Computed values

[ωB97M-V/SMD//B3LYP-D4] the aqueous cleavage of the Zr-O bond of Zr(OH)3-OZr(OH)3 (a cluster model of ZrO2) by water (helped by NH3), 3 further explicit waters, etchant at 1 mol/L, hydrolysis (remark: this method missed its lab check; rough, as its top isn't a saddle; the metal has fewer neighbors than in many solids, so may react far more easily than its film; the metal may hold too few waters; ωB97M-V's barriers on metals are below measured ones; forms with a further bridge, which can be much lower, were left out): continuum solvation part of the Gibbs energy barrier at 25 °C = -1.2 kJ/mol, zero-point part of the Gibbs energy barrier at 25 °C = 1.5 kJ/mol, thermal enthalpy part of the Gibbs energy barrier at 25 °C = 0.6 kJ/mol, entropic (-TΔS) part of the Gibbs energy barrier at 25 °C = -2.7 kJ/mol
[ωB97M-V/SMD//B3LYP-D4] the aqueous oxidation of the Ge-Ge bond of GeH2(GeH3)-GeH3 (a cluster model of germanium) by HOCl, 3 further explicit waters, etchant at 1 mol/L, one-step oxidation (remark: this method missed its lab check; B3LYP-D4 and ωB97M-V disagree, so the saddle may be misplaced; only the oxidant's O transfer was searched, and its Cl transfer may be much faster; ωB97M-V's barriers for Ge and SiGe are far above those from measured etch rates): continuum solvation part of the Gibbs energy barrier at 25 °C = -25.3 kJ/mol, zero-point part of the Gibbs energy barrier at 25 °C = -1.2 kJ/mol, thermal enthalpy part of the Gibbs energy barrier at 25 °C = 5.9 kJ/mol, entropic (-TΔS) part of the Gibbs energy barrier at 25 °C = 39.9 kJ/mol